We ran HSE06 on r2SCAN+rVV10 geometries on HfO2 + 6.25 at.% Si (cation basis), orthorhombic Pbca, antipolar (lattice-matched to the polar phase's (001) plane under -2% biaxial strain, own minimum-energy orientation, cation disorder from a single Hf30Si2O64 SQS) (remark: not checked against measurements) and found that its computed band gap (counting any defect levels) is 5.58 eV. We ran ωB97M-V//ωB97X-D3(BJ) on gas-phase SbCl3(OH2) fragmenting into SbCl2(OH2) and atomic chlorine (remark: not checked against measurements) and found that its bond dissociation energy at 0 K is 3.42 eV. When intact adsorbed CO on bare W(110) (coverage 0.88 per nm²) is calculated with r2SCAN on r2SCAN+rVV10 geometries, the work function with the adsorbate is 5.03 eV. When cubic GaMg2Li in Fm-3m is calculated with r2SCAN + Boltzmann transport with electron-phonon scattering (remark: this method missed its lab check), the phonon-limited resistivity at 295 K is 25.7 μΩ cm and the electron mean free path at 295 K, as ρλ over the phonon-limited resistivity is 9.32 nm. When rock salt AlN with Er on 50% of the cation sites (stress-free, one quasi-random Al24Er24N48 cell) is calculated with r2SCAN+rVV10 (remark: this method missed its lab check), the energy relative to the wurtzite phase is 195.7 meV per formula unit. When the dissociation of aqueous [Co(OH)(H2O)5]²⁺ into [Co(OH)2(H2O)4]⁺ and H⁺ is calculated with ωB97M-V/SMD//B3LYP-D4 with 12 explicit outer waters (remark: this method missed its lab check; the method's mean absolute error on like measurements is 1.6 log units), the pKa at 25 °C is 5.8 and the standard Gibbs energy of reaction at 25 °C is 32.9 kJ/mol. We ran r2SCAN meta-GGA on Sn on Si's site next to interstitial H in diamond cubic Si in Fd-3m (charge -1, C3v symmetry, local vibrational mode: the highest of 2, mainly a stretch of Si-H) (remark: rough, as the stretch pulls hard on its neighbours) and found that its isotope shift of the harmonic wavenumber (D in place of the defect's H) is -395.6 cm-1 and its harmonic H/D wavenumber ratio (D in place of the defect's H) is 1.398. We ran r2SCAN meta-GGA on Y-substituted wurtzite GaN (4.17% cation-site substitution) (fully relaxed, single Ga46Y2N48 SQS) (remark: not checked against measurements) and found that its longitudinal sound speed along c at open circuit is 7.84 km/s.